First-principles data

compound; space group; case; functional; remark; result
additional H atom in a-W36Si14N50; -; in one cell, at the most stable site, with nearby atoms N 1.03, Si 2.23, W 2.63 Å away; r²SCAN; a learned potential made the glass; "H net atomic charge (Bader partitioning) 0.45 e; approximate partial molar volume of hydrogen (per atom) 1.0 Å^3; maximum host-atom displacement (N atom) 0.26 Å"
an O vacancy holding one H in amorphous Sn-Zn oxide (Sn:Zn = 1:2); -; charge 0, with H bonded to Sn at 1.75 Å, and 2.57 Å from the nearest O; r²SCAN; a learned potential made the glass; Bader net charge on hydrogen -0.38 e
Ta4N5; I4/m; H interstitial, lowest-energy site, H coordinated by 1 N; r²SCAN; -; "partial charge on hydrogen from Bader analysis 0.48 e; H Bader volume 2.2 Å^3"
additional H atom in a-Ti47N33O20; -; in one cell, at the highest saddle of the easiest endless path, with nearby atoms Ti 1.92, Ti 2.11, O 2.17, Ti 2.27, Ti 2.45 Å away; r²SCAN; a learned potential made the glass; "H net atomic charge (Bader partitioning) -0.59 e; approximate partial molar volume of hydrogen (per atom) 4.0 Å^3; change in the cell's magnetic moment on adding H 1.47 μB; maximum host-atom displacement (O atom) 1.14 Å"
NbSi2; P6_222; interstitial H (H_i) diffusion, at the highest-energy transition state for diffusion along [001], H coordinated by 2 Si and 1 Nb; r²SCAN; -; "partial charge on hydrogen from Bader analysis -0.78 e; H Bader volume 4.8 Å^3"
Mo; Im-3m; brittle cleavage on a (100) plane containing an interstitial hydrogen layer, H coverage 2.52 atoms nm⁻² or 1 per 4 primitive 1×1 cells of the plane, no net cell charge, cut through a 1.58 Å interlayer gap, H embedded in the bulk before separation; r²SCAN; r2SCAN probably overstates the clean faces' magnetism; "partial charge on hydrogen from Bader analysis -0.54 e; minimum H-Mo distance 1.836 Å"
TiN; Fm-3m; cleavage through a sheet of interstitial H in the (100) plane, 2.79 H per nm² or 1 per 4 primitive cells of the plane, neutral cell, cut between atomic planes 2.12 Å apart, with Ti and N outermost on both sides, with H in the crystal before cleaving; r²SCAN; -; "partial charge on hydrogen from Bader analysis -0.37 e; minimum H-Ti distance 1.796 Å; expansion perpendicular to the sheet 0.07 Å"
additional H atom in a-Ta75Si25; -; most stable position in a single cell, tantalum neighbors at 1.96, 1.97, 1.98 and 2.09 Å; r²SCAN; a learned potential made the glass; "H net atomic charge (Bader partitioning) -0.67 e; approximate partial molar volume of hydrogen (per atom) 1.6 Å^3; maximum host-atom displacement (Ta atom) 0.06 Å"